r2SCAN gives the (100) surface of KBiO3 (Fd-3m) an E_surf of 0.94 J m⁻².

the study of adsorption in HSE06 (starting from r2SCAN+rVV10's structures) predicts that the (010) Al₅MnAg₈K₂F₂₈ surface (#10) (remark: on one of two sides that nearly tie) has an energy of adsorption of CO from the Heyd–Scuseria–Ernzerhof (HSE06) functional of -0.74 eV.